HgLi2Se4Si [I-42m, #121], neutral Se vacancy defect, 32-atom supercell, elemental reference states by r2SCAN+rVV10 -> E_f 2.68 eV
Ir3Co [Imm2], (100) surface, 8.1 Å film by HSE12s -> density of states within about 0.2 eV of the Fermi energy 0.461 states/eV per atom, near-EF spin polarization -6.55 %, largest local magnetic moment (spin contribution) 2.647 Bohr magnetons
AgAu6In2, (100)-oriented film, approximately 9 Å thick, with Sn on the outermost In sites by PBEsol -> avg. NN distance rNN 2.798 Å, vertical distance between the top and bottom atoms 7.552 Å, nearest-neighbour distance from a substitution site to the rest of the slab 2.795 Å
MnO4U [Imma, #74], neutral Mn on the U site, 24-atom supercell, elemental reference states by HSE06 (remark: doubtful: it includes the strain energy of another functional's geometry) -> E_f 9.40 eV
OsRu3Ta12 [I4/mmm, #139] by r2SCAN -> density 16.38 g/cc, avg. NN distance rNN 2.785 Å, lattice parameter a 6.411 Å, lattice parameter c 13.15 Å, average distance d_avg from Ru to the 8 nearest atoms 2.771 Å, average distance d_avg from Os to the 8 nearest atoms 2.772 Å
Cu2Li2O6Te [C2/m, #12], neutral Cu on the Li site, 33-atom host supercell by r2SCAN -> net spin magnetic moment per cell 0.000 Bohr magnetons, largest local magnetic moment (spin contribution) 0.651 Bohr magnetons
Ru5Ni3 [P3m1] by r2SCAN -> lowest zone-center optical phonon frequency (negative if imaginary) 52.22 1/cm
Bi2HgSn(11-20) surface [R-3m, #166], thickness t = 6.6 Å by PBEsol (remark: doubtful) -> density of states within about 0.2 eV of the Fermi energy 0.422 states/eV per atom
3R β-CCuNS, Se substituting for N, 1-in-13 replacement by r2SCAN+rVV10 -> net spin magnetic moment per cell 1 Bohr magnetons, largest local magnetic moment (spin contribution) 0.371 Bohr magnetons
HfIrRhSn [I-4m2] by HISS (remark: doubtful: the average over energy may be far from the value at the Fermi level itself, and can even change the other way) -> density of states within about 0.4 eV of the Fermi energy 0.088 states/eV per atom
PtIn5 [I4/mcm], (100) surface, 3.5 Å film by r2SCAN -> E_vac − EF 4.01 eV
Al5Co2Ni2Rh(101) surface [P4/mmm, #123], thickness t = 5.6 Å by PBEsol -> total magnetic moment per atom 0.15 Bohr magnetons per atom
TiCoPtGa [I-4m2] by PBEsol -> density of states within about 0.2 eV of the Fermi energy 0.453 states/eV per atom, ⟨vF⟩ 2.167 10⁵ m/s, G_VRH 73.78 GPa, modulus of elasticity (Hill average) 198.2 GPa, c11 255.9 GPa, c12 199.4 GPa
Sc3Zr3MnSb2 [P-62m] by PBEsol (remark: doubtful: it relaxed to a cell whose proportions differ from the given one's by over 8%) -> density of states within about 0.4 eV of the Fermi energy 1.102 states/eV per atom, near-EF spin polarization 2.62 %, largest local magnetic moment (spin contribution) 0.793 Bohr magnetons
AgBa4Ge [C2/c, #15] by OFR2 -> density of states within about 0.4 eV of the Fermi energy 0.952 states/eV per atom
CrS2Sb3Se6 [C2/m, #12] by rev-vdW-DF2 -> formation energy from the elements -0.28 eV per atom
Cd7MgSSe7 [P3m1, #156], Ga substituting for Cd (site 6 of 7), 1-in-21 replacement by HSE06 (remark: doubtful: the k-mesh, or the interpolation on it, may be too coarse) -> calculated max. energy gap near EF 0.954 eV
FLaO3Se [P2_1/m, #11] by HSE06 -> calculated band-gap energy 5.85 eV
Ge2MnRhSr(100) surface [I-4m2, #119], thickness t = 4.1 Å by PBEsol -> avg. NN distance rNN 2.580 Å, distance between the top and bottom atomic planes of the slab 3.087 Å, closest atom–atom distance 2.415 Å
Ti2InN [R3m], neutral B interstitial, 28-atom cell by r2SCAN -> max. displacement of host atoms 0.173 Å
CoPd2 [C2/m, #12] by HSE03 -> total magnetic moment per atom 0.93 Bohr magnetons per atom
AlAs2In3N2 [Pm, #6], neutral As on the In site (site 2 of 6), 32-atom supercell, elemental reference states by GAM (remark: doubtful: it includes the strain energy of another functional's geometry) -> E_f 0.30 eV
AuMn2S4 [Fd-3m, #227], Cu substituting for Au, 1-in-4 replacement by PBEsol -> density of states within about 0.4 eV of the Fermi energy 0.526 states/eV per atom, near-EF spin polarization -60.97 %, net spin magnetic moment per cell 19.82 Bohr magnetons, largest local magnetic moment (spin contribution) 2.372 Bohr magnetons
Au2Sn2Zn3 [P6_3/mmc, #194], Cd substituting for Au (11-fold site), 1-in-12 replacement by HSE03 -> density of states within about 0.4 eV of the Fermi energy 0.302 states/eV per atom